SrBaO4 [C2/m] by r2SCAN -> mass density 5.229 g/cm3, mean nearest-neighbour distance 1.876 Å, unit-cell edge length a 7.749 Å, b-axis length 3.658 Å, unit cell dimension c 7.377 Å, conventional unit cell angle β 118.7 °
Y3PbC [Pm-3m], -1.6% biaxial strain in the (110) plane by r2SCAN -> mass density 6.991 g/cm3, mean nearest-neighbour distance 2.627 Å, smallest first-neighbour distance of yttrium 2.415 Å, distance from Y to its farthest first-shell neighbor 2.445 Å, (110) out-of-plane strain 0.829 %
CoRh3Bi4P4 [P1] by r2SCAN -> mass density 9.553 g/cm3, mean nearest-neighbour distance 2.414 Å, unit-cell edge length a 6.264 Å, b-axis length 6.332 Å, unit cell dimension c 6.358 Å, average distance from the Bi site to its 4 nearest neighbors 2.738 Å
Hf4FeCu3 [P4/mmm] by r2SCAN -> mass density 12.09 g/cm3, mean nearest-neighbour distance 2.767 Å, unit-cell edge length a 3.197 Å, unit cell dimension c 12.90 Å, mean distance between the Hf site and its first-shell neighbors 2.890 Å
Pd3Al7 [Im-3m] by r2SCAN -> mass density 5.090 g/cm3, mean nearest-neighbour distance 2.554 Å, unit-cell edge length a 8.720 Å, mean distance between the Al site and its first-shell neighbors 2.648 Å
Nb7Cu [I4/mmm] by r2SCAN -> mass density 8.544 g/cm3, mean nearest-neighbour distance 2.807 Å, unit-cell edge length a 4.594 Å, unit cell dimension c 13.15 Å, average distance from the Nb site to its 8 nearest neighbors 2.826 Å
Pb4GeSe4Te [R3m] by PBEsol -> mass density 8.003 g/cm3, mean nearest-neighbour distance 2.969 Å, unit-cell edge length a 4.277 Å, unit cell dimension c 52.84 Å, average distance from the Ge site to its 6 nearest neighbors 2.916 Å
C6H2F2N2O [P212121] by r²SCAN+D3(BJ) -> mass density 1.759 g/cm3, mean nearest-neighbour distance 1.253 Å, b-axis length 6.911 Å
BaPbNCl [Pmm2] by r²SCAN+rVV10 -> mass density 6.135 g/cm3, mean nearest-neighbour distance 2.601 Å, unit-cell edge length a 3.769 Å, b-axis length 5.651 Å, unit cell dimension c 5.006 Å, average distance from the N site to its 2 nearest neighbors 2.317 Å
Ba2PbBi2 [Ibam] by r2SCAN -> mass density 6.862 g/cm3, mean nearest-neighbour distance 3.354 Å, unit-cell edge length a 7.747 Å, b-axis length 14.90 Å, unit cell dimension c 7.548 Å, average distance from the Pb site to its 4 nearest neighbors 3.220 Å
Ti3Ag3Au [Amm2] by PBEsol -> mass density 9.597 g/cm3, mean nearest-neighbour distance 2.744 Å, unit-cell edge length a 4.686 Å, b-axis length 4.687 Å, unit cell dimension c 20.93 Å
In4SiS3 [P2/c] by r2SCAN -> mass density 5.485 g/cm3, mean nearest-neighbour distance 2.721 Å, unit-cell edge length a 6.786 Å, b-axis length 8.049 Å, unit cell dimension c 6.838 Å, conventional unit cell angle β 108.9 °
Gd2Ni8SnGe [Immm] by PBEsol -> mass density 9.471 g/cm3, mean nearest-neighbour distance 2.473 Å, unit-cell edge length a 4.976 Å, b-axis length 8.065 Å, unit cell dimension c 8.523 Å, average distance from the Sn site to its 8 nearest neighbors 2.538 Å
Ta4SnC2Se [P-6m2] by r2SCAN -> mass density 12.82 g/cm3, mean nearest-neighbour distance 2.364 Å, unit-cell edge length a 3.344 Å, unit cell dimension c 12.64 Å, average distance from the Ta site to its 3 nearest neighbors 2.202 Å
ZrIn3 [I4/mmm] by r2SCAN -> mass density 8.068 g/cm3, mean nearest-neighbour distance 3.011 Å, unit-cell edge length a 4.258 Å, unit cell dimension c 9.893 Å, average distance from the In site to its 12 nearest neighbors 3.179 Å; vs lab value: a = 4.3 Å (ZrAl3 type (DO23), room-temperature form)
Sn3S5Te [P31m] by r²SCAN+D3(BJ) -> mass density 4.777 g/cm3, mean nearest-neighbour distance 2.594 Å, unit-cell edge length a 6.467 Å, unit cell dimension c 6.180 Å, average distance from the Sn site to its 6 nearest neighbors 2.634 Å
HoAl2 [Fd-3m], +3.6% uniaxial strain along [001] by PBEsol (remark: not the ground state) -> mass density 6.062 g/cm3, mean nearest-neighbour distance 2.891 Å, smallest first-neighbour distance of aluminum 2.730 Å, distance from Al to its farthest first-shell neighbor 2.788 Å, average Poisson strain -0.569 %; vs lab value: unstrained HoAl2 (Fd-3m): density = 6.095 g/cm³ (X-ray density)
NaHg [Pm-3m] by r2SCAN -> mass density 7.530 g/cm3, mean nearest-neighbour distance 3.176 Å, unit-cell edge length a 3.667 Å, minimum nearest-neighbour distance for Hg 3.176 Å
C6Al2Cl10N2S4 [P-1], under 6 GPa pressure by HSE06+D3 -> mass density 2.520 g/cm3, mean nearest-neighbour distance 1.744 Å, smallest first-neighbour distance of chlorine 1.671 Å, distance from Cl to its farthest first-shell neighbor 2.160 Å, volume change -24.19 %
K4Ca4AsP3 [Amm2] by HSE06 -> mass density 2.094 g/cm3, mean nearest-neighbour distance 3.008 Å
ordered Cs0.75Na0.25O2 [C2/m] by PBEsol -> mass density 3.848 g/cm3, mean nearest-neighbour distance 1.814 Å, unit-cell edge length a 14.08 Å, b-axis length 4.443 Å, unit cell dimension c 7.677 Å, conventional unit cell angle β 98.92 °
TiV2TaSi4 [Pmm2] by PBEsol -> mass density 6.561 g/cm3, mean nearest-neighbour distance 2.558 Å, unit-cell edge length a 2.984 Å, b-axis length 7.968 Å, unit cell dimension c 4.715 Å, average distance from the V site to its 12 nearest neighbors 2.706 Å
Mn2Ni2PdCu [I4mm] by r2SCAN -> mass density 8.596 g/cm3, mean nearest-neighbour distance 2.523 Å, unit-cell edge length a 4.213 Å, unit cell dimension c 17.29 Å
MnFe2Al3 [Cmmm] by PBEsol -> mass density 5.724 g/cm3, mean nearest-neighbour distance 2.468 Å, unit-cell edge length a 4.029 Å, b-axis length 12.18 Å, unit cell dimension c 2.928 Å, average distance from the Al site to its 12 nearest neighbors 2.619 Å